DFT results

layered LiNiO₂, +2.4% biaxial strain in the (0001) plane by WC → net magnetic moment μ 0.25 μ_B/atom
YVO3 (Imma) by PBEsol → net magnetic moment μ 0.40 μ_B/atom